Computed values

1. ZrO2 in Pca21, Cl on O's site, on the 4a site with 3 Zr + 1 O neighbours at a mean 2.23 Å, with the pure elements as reservoirs: hybrid DFT (HSE06) (remark: not checked against measurements) formation energy with Fermi level in mid gap 3.46 eV, most stable charge with Fermi level in mid gap 1 e, formation energy with Fermi level at valence band top (charge +1) 0.69 eV, formation energy with Fermi level at valence band top (charge 0) 5.66 eV, formation energy with Fermi level at valence band top (charge -1) 10.63 eV
2. alpha-GeSe in Pnma, N in an interstitial position, with the pure elements as reservoirs: hybrid DFT (HSE06) (remark: a lower state may be missing; not checked against measurements) formation energy with Fermi level in mid gap 2.17 eV, most stable charge with Fermi level in mid gap -1 e, formation energy with Fermi level at valence band top (charge +1) 2.46 eV, formation energy with Fermi level at valence band top (charge -1) 2.85 eV, formation energy with Fermi level at valence band top (charge -3) 5.28 eV